First-principles data

formula  case  theory  remark  result
scission of the Si-N bond of Si(NH2)3-N(SiH3)2 (a Si3N4 model cluster) by HF2⁻ in aqueous solution  3 additional explicit H₂O, etchant at 1 mol L⁻¹, associative reaction path  PBE0-D3(BJ)/SMD//B3LYP-D4  this method missed its lab check; the change with temperature is unreliable; probably overstates the barrier, as another protonated group would leave first; ωB97M-V's Si-N barriers are far below those from measured etch rates  decadic logarithm of the Eyring–Polanyi rate per bond in s⁻¹ at 80 °C with etchant at 1 mol dm⁻³ 0.5
a-HfO2 (6.7 OH/nm²)  surface O atom (bonded to 2 H and Hf; donating an H bond to O; 1.0 Å below the adsorbate-free surface's top heavy atom) beside reacted HF (split into F (on Hf) and H (on O)), adsorbate coverage of 0.84 per nm²  r²SCAN ΔSCF on r²SCAN+rVV10 geometries  its lab check passed, but had no case like this; one small patch, and a learned potential made the glass; other products may be lower  O 1s core-level binding energy (CLBE, from the surface's pre-adsorption vacuum level, aligned to one measured peak) 538.18 eV; O 1s CLS relative to the substrate component 3.83 eV; ΔBE_initial(O 1s) vs. substrate peak 1.77 eV; O 1s core-level shift from the substrate line (final-state part only) 2.06 eV
SrHfO3 (perovskite) with vacancy concentrations of 1/8 V_Sr and 1/8 V_O per formula unit  lowest-energy configuration found, zero stress, space group Pm, pseudocubic axes with a ≤ b ≤ c  DFT-LDA  not checked against measurements  unit-cell dimension a 4.028 Å; unit-cell edge length b 4.039 Å; lattice parameter c 4.054 Å; Vf.u. 65.95 Å^3; average cation–anion–cation bond angle between linked octahedra 158.0 degrees; largest cell-angle deviation Δθ_max from 90° 0.6 degrees
amorphous indium gallium zinc oxide with an atomic ratio of In:Ga:Zn = 4:1:1  O atom (bonded to 4 In; 3.90 Å from the defect) at interstitial H (charge +1; as a hydroxyl; nearest metals In at 2.7 Å, In at 2.8 Å, In at 2.9 Å, In at 3.0 Å and In at 3.1 Å)  HSE06 on r²SCAN geometries  such values missed their lab check; a learned potential made the glass; includes a lasting rearrangement of the glass  C_Q (e²qQ/h) of ¹⁷O 3.11 MHz
alpha-quartz germanium dioxide  In replacing Ge  r²SCAN with HSE06 band edges + a polaron self-interaction correction  such peaks were too low in GaN; this method missed its lab check on levels  emission peak energy for radiative electron capture in charge state 0 1.85 eV
reaction CNH* → NH* + C* on N-terminated ε-TaN(10-11)  -  r²SCAN+rVV10//rev-vdW-DF2  not checked against measurements  reaction energy at infinite separation of the adsorbed species -0.50 eV
the gas-phase reaction Pd(allyl)2 → Pd(allyl) + allyl  -  PBE0-D3(BJ)  -  shortest Pd-C bond length to the leaving ligand in the reactant 2.126 Å; maximum Pd–C bond distance to the dissociating ligand in the undissociated reactant 2.170 Å; cumulative Wiberg-Mayer bond order of the leaving ligand to the remaining fragment 0.99; total Bader charge of the departing ligand in the reactant complex -0.16 e; unrelaxed electronic dissociation energy 341 kJ/mol
wurtzite Al0.75Sc0.25N carrying Ca on the cation sublattice at 2.08% site occupancy and O on the anion sublattice at 2.08% site occupancy  zero external stress, random alloy modelled by one Al35Sc12CaN47O SQS  r2SCAN meta-GGA  -  ε⊥^S (static, E ⊥ c) 9.16; clamped static relative permittivity along the c axis 12.25